ZnIn₂Te₂Se₂ [C2, #5] was studied in HSE, where its calculated E_g equals 1.48 eV. Within GGA-PBE, CsCl-type CaPd is found to have a magnetization M of 0.00 μB/atom.